Q: What does DFT (r2SCAN) give for C on Al's site in alpha-Al2O3 (R-3c) (net spin 2 μB at charge +3 and 1 μB at charge +2) (remark: one charge would lose its carrier to a band; such energies were too low in their lab check)?
A: The vertical luminescence energy for conduction-band electron capture, initial defect charge +3 is 6.71 eV and the vertical photoionisation energy for hole release from charge state +3 is 0.44 eV.

Q: What does HISS give for the Al_{Si}–Al_{Si} complex in 4H-SiC (No. 186) (Si(k) and Si(k) sites, total magnetization 2 μ_B (q = 0) and 1 μ_B (q = -1), metastable structure at q = -1) (remark: the spin is unsure; such values missed their lab check)?
A: The vertical luminescence energy for conduction-band electron capture, initial defect charge 0 is 3.18 eV and the vertical photoionisation energy for hole release from charge state 0 is 0.50 eV.